Simulation summary

Q: What does DFT (r2SCAN) give for trigonal Ni12H (#164)?
A: The largest atomic moment is 0.85 μB, the magnetisation is 0.77 T, the size of the spin polarisation at Fermi level is 77 % and the lead of parallel spins over the best other order is 60 meV per magnetic atom.

Q: What does DFT (r2SCAN) give for Co2AlSi2 (P-3m1)?
A: The density is 5.55 g/cm³, the energy above competing phases is 7 meV/atom, the cohesive energy is 4.93 eV/atom and the states at Fermi level is 0.28 per eV per atom.

As measured, SnCdAs2 (I-42d) has a formation enthalpy of -60.7 kJ/mol.
Q: What does DFT-PBE give for orthorhombic SnCdAs2 (#26)?
A: The formation energy is -0.12 eV/atom.

Q: What does DFT (r2SCAN) give for CaPt (Cmcm) (no spin)?
A: The formation energy is -0.94 eV/atom.

Task: estimate the r²SCAN+U result for monoclinic Mo2SrO4 (#13).
Answer: calculated band gap 3.07 eV

Task: estimate the DFT (r2SCAN) result for Ce2Al9C8 (R3m).
Answer: magnetic moment 0.06 μB/atom

Task: estimate the DFT (r2SCAN) result for rhombohedral Ni3MgGeSe2 (#166) (remark: the magnetic order is undecided).
Answer: magnetic moment 0.09 μB/atom

Task: estimate the hybrid DFT (HSE06) result for Rb4BiSbCl12 (R-3m).
Answer: calculated band gap 0.77 eV

Q: What does DFT-PBE give for K4BeAs2 (R-3m)?
A: The magnetic moment is 0.00 μB/atom.

Task: estimate the DFT (r2SCAN) result for monoclinic MgBaLi3 (#5).
Answer: largest atomic moment 0.12 μB, magnetisation 0.04 T and size of the spin polarisation at Fermi level 7 %

Measurements on YPO4 (xenotime, I41/amd) find a density of 4.25 g/cm³.
Task: estimate the DFT (r2SCAN) result for orthorhombic YPO4 (#63).
Answer: density 4.21 g/cm³ and cohesive energy 6.42 eV/atom

Task: estimate the hybrid DFT (HSE06) result for tetragonal MnCsO4 (#141).
Answer: calculated band gap 3.41 eV

Q: What does DFT (r2SCAN) give for rhombohedral PdMgO3 (#148)?
A: The magnetic moment is 0.00 μB/atom.

Task: estimate the DFT (r2SCAN) result for tetragonal Co4Fe13Li3 (#140).
Answer: magnetic moment 2.07 μB/atom

Q: What does DFT (r2SCAN) give for trigonal FeBi4Se4 (#164)?
A: The magnetic moment is 0.00 μB/atom.

Task: estimate the DFT (r2SCAN) result for Cu2GaAlTe4 (I-4).
Answer: magnetic moment 0.00 μB/atom